Computed values

| crystal | symmetry | functional | lattice constant a [Å] | lattice parameter c [Å] | D_calc [g/cc] | avg. NN distance r_NN [Å] |
|---|---|---|---|---|---|---|
| BaEu4Ca intermetallic | P4/mmm, no. 123 | PBEsol | 3.884 | 16.44 | 5.258 | 3.764 |